DFT-HSE06 run on nickel sodium manganese oxide (NiNa₂Mn₂O₆) in R3, #146 (remark: doubtful: it includes the strain energy of another functional's geometry) finished: formation energy = -1.73 eV per atom
LAK run on Cd₄SnS₂Se₃ in R3̄m, #166 (remark: doubtful: it includes the strain energy of another functional's geometry) finished: formation energy = -0.62 eV per atom
DFT-PBEsol run on Li₃NbS₂Se₂ in Cc, #9 finished: formation energy = -1.04 eV per atom
revTPSS run on iridium cobalt nickel silicide (IrCo₂NiSi₄) in Pmmm, #47 (remark: doubtful: it includes the strain energy of another functional's geometry) finished: formation energy = -0.47 eV per atom
DFT-HSE06 run on Cu2Cr3NbS8 in R-3m finished: formation energy = -0.93 eV per atom
LAK run on Tl2Ga2SeTe3 in Fmm2 (remark: doubtful: it includes the strain energy of another functional's geometry) finished: formation energy = -0.44 eV per atom
DFT-r2SCAN run on ordered Ge₀.₆Sn₀.₄Se₀.₄Te₀.₆ in C2/m, #12 finished: formation energy = -0.12 eV per atom
r²SCAN+rVV10 run on ordered Ge₀.₅Sn₀.₅STe in P3̄m1, #164 finished: formation energy = -0.08 eV per atom
optPBE-vdW run on Ti₉Mn₃CN₂ in P3̄m1, #164 (remark: doubtful: it includes the strain energy of another functional's geometry) finished: formation energy = -0.63 eV per atom
DFT-r2SCAN run on nickel magnesium silicide (Ni₁₂MgSi₃) in P4/mmm, #123 finished: formation energy = -0.33 eV per atom
r²SCAN+D3(BJ) run on C₄H₆O₂Te₂ in P1̄, #2 finished: formation energy = -0.32 eV per atom
MACE-MPA-0 (machine-learned potential) run on Y3Ni4Si4 in Immm finished: formation energy = -0.79 eV per atom